First-principles data

Re6/Ti(0001), not reacted with the substrate by r²SCAN+rVV10 (remark: this method missed its lab check; a larger cell may hold a lower, longer shape; the slab's magnetism may be an artefact) => energy change on going from the flat-lying to the heaped or upright form 1.31 eV
antimony cluster (n = 4) on a monolayer MoSe$_{2}$ support, not reacted with the substrate by HSE06+D3(BJ)//r²SCAN+rVV10 (remark: the same calculation in r2SCAN+rVV10 missed its lab check) => energy change on going from the flat-lying to the heaped or upright form -1.53 eV
Ag_4 adsorbed on pristine rutile TiO$_{2}$(110), not reacted with the substrate by r²SCAN+rVV10 (remark: this method missed its lab check; depends on the slab's thickness) => energy change on going from the flat-lying to the heaped or upright form 0.13 eV
adsorbed Mn3 cluster on the basal plane of monolayer 1T-HfS$_{2}$, not reacted with the substrate by r²SCAN+rVV10 (remark: this method missed its lab check; its magnetic state differs between methods; the flat form isn't level) => energy change on going from the flat-lying to the heaped or upright form 0.05 eV
Co_4 cluster on the hydroxylated (-111) surface of monoclinic HfO$_{2}$ with 2.3 nm⁻² terminal OH and 2.3 nm⁻² bridging OH, not reacted with the substrate by GGA-PBEsol (remark: the same calculation in r2SCAN+rVV10 missed its lab check) => energy change on going from the flat-lying to the heaped or upright form -0.70 eV
adsorbed Au4 cluster on the basal plane of monolayer 1T-PtSe$_{2}$, not reacted with the substrate by r²SCAN+rVV10 (remark: this method missed its lab check) => energy change on going from the flat-lying to the heaped or upright form -0.43 eV
a 3-atom Mn cluster on θ-TaN(0001), with a full layer of NH in the places of the next N, unreacted with the surface by r²SCAN+rVV10 (remark: this method missed its lab check; rests on an intact structure that is metastable against reacting with the surface; the slab's magnetism may be an artefact; an idealized termination) => energy change on going from the flat-lying to the heaped or upright form 0.52 eV
a 2-atom Au cluster on bare RuAl(110), unreacted with the surface by RPBE (remark: the same calculation in r2SCAN+rVV10 missed its lab check) => energy change on going from the flat-lying to the heaped or upright form 1.14 eV